rev-vdW-DF2 predicts that the reaction RuO(cymene)* → RuO* + cymene* on Ru(10-15) (cymene: p-cymene) (remark: this method missed its lab check; a bond is so stretched that an adsorbate may be little more than its pieces; the path may not begin at the reactant's pose) has an activation barrier from the adsorbed reactant of 0.24 eV.
r²SCAN+rVV10//rev-vdW-DF2 gives the dissociation of SiHN(C(CH3)(NCH(CH3)2))(CH(CH3)2)* into iPr-amd* and SiH* on the Cu(111) surface (iPr-amd: N,N'-diisopropylacetamidinate) (remark: the same calculation in rev-vdW-DF2 missed its lab check) an activation barrier from the adsorbed reactant of 0.52 eV.
RPBE//rev-vdW-DF2 predicts that the decomposition of surface-bound CH3CHCH2 to surface-bound CH3CHCH and hydrogen adatom on Rh(111) has an activation barrier from the adsorbed reactant of 0.55 eV and an energy of the transition state relative to the gas-phase reactant of 0.26 eV.
r²SCAN+rVV10//rev-vdW-DF2 predicts that the reaction CH3NH2* → CH2NH2* + H* on Mo(110) (remark: the same calculation in rev-vdW-DF2 missed its lab check) has an activation barrier from the adsorbed reactant of 0.72 eV and an energy of the transition state relative to the gas-phase reactant of -0.67 eV.
rev-vdW-DF2 gives the breakup of surface-bound H2O into surface-bound OH and H fragments on (021)-oriented, Si-terminated C49 TiSi2 (crystal axes chosen so that a < c < b) (remark: this method missed its lab check; the surface itself rearranges) an activation barrier from the adsorbed reactant of 0.19 eV and an energy of the transition state relative to the gas-phase reactant of -0.21 eV.
rev-vdW-DF2 predicts that Ti(C2H5)(CH3)Cl2(ads) → Ti(C2H4)(CH3)Cl2(ads) + H(ads) on Al-terminated γ-TiAl(110) (remark: this method missed its lab check; further bonds break past the saddle) has an activation barrier from the adsorbed reactant of 0.98 eV.
optB88-vdW//rev-vdW-DF2 gives *Al(N(CH3)2)3F → *Al(N(CH3)2)2F + *N(CH3)2 on RuAl(100) (Al-terminated) (remark: the same calculation in rev-vdW-DF2 missed its lab check) an activation barrier from the adsorbed reactant of 0.55 eV.
optB88-vdW//rev-vdW-DF2 predicts that the reaction cyclo[CH2CH2CHCHCH]* → CpH* + H* on Si-terminated hexagonal MoSi2(10-11) (remark: the same calculation in rev-vdW-DF2 missed its lab check) has an activation barrier from the adsorbed reactant of 1.04 eV.